Simulation summary

Compound & Symmetry & Method & Result \\
\hline
LiSr$_{2}$AlSi$_{2}$ & Ibam, no. 72 & r2SCAN & Al 3p orbital occupancy per atom 2.1; normalized first moment of the occupied Al 3p projected density of states about E$_{F}$ -4.34 eV; Si 3p orbital occupancy per atom 3.9; normalized first moment of the occupied Si 3p projected density of states about E$_{F}$ -2.05 eV \\
NiCu$_{8}$Au$_{2}$ & C2/m, no. 12 & r2SCAN & Ni 3d orbital occupancy per atom 9.0; normalized first moment of the occupied Ni 3d projected density of states about E$_{F}$ -1.33 eV; Cu 3d orbital occupancy per atom 9.8; normalized first moment of the occupied Cu 3d projected density of states about E$_{F}$ -2.84 eV; Au 5d orbital occupancy per atom 9.7; normalized first moment of the occupied Au 5d projected density of states about E$_{F}$ -5.09 eV \\